First-principles data

- ordered Ga₀.₅Al₀.₅As₀.₅Sb₀.₅ [P3m1], on the lattice of GaAlPSb: HSE06@PBE theoretical energy band gap 1.15 eV
- LaAu2Si2 [I4/mmm], -1.5% biaxial strain in the (001) plane, other dimensions held: MS2 mean density of states in a window of roughly ±0.2 eV centred on E_F 0.253 states/eV per atom